Simulation summary

a-GaZnO (Ga:Zn = 2:1), Zn atom (bonded to 4 O at 1.94 to 2.00 Å), defect-free, quenched sample 6 by HSE06 on r2SCAN geometries (remark: such values missed their lab check; a learned potential made the glass) -> quadrupole coupling C_Q of ⁶⁷Zn 20.1 MHz
a-GaZnO (Ga:Zn = 1:1), Zn atom (bonded to 4 O at 1.91 to 2.00 Å), defect-free, quenched sample 3 by r2SCAN (remark: such values missed their lab check; a learned potential made the glass) -> quadrupole coupling C_Q of ⁶⁷Zn -12.4 MHz, field-gradient asymmetry η 0.58